Computed values

[r2SCAN] AgAu₄In₅ (space group Pm): average distance between Ag and its 10 nearest neighbours = 3.014 Å, average distance between Au and its 10 nearest neighbours = 2.993 Å